Computed values

crystal  space group  system  theory  remark  result
ordered In0.25Al0.75As  #215  Ti substitutional on In (Ti_In), an ordered alloy  r²SCAN with HSE06 band edges  such peaks were too low in GaN; this method missed its lab check on levels  luminescence band maximum for radiative capture of an electron by the defect with charge +1 1.09 eV
ordered In0.25Al0.75P  #215  B in an interstitial position (B_i), an ordered alloy  r²SCAN with HSE06 band edges  a lower state may be missing; such peaks were too low in GaN  photoluminescence peak energy for radiative recombination of a valence-band hole with the defect in charge state 0 1.56 eV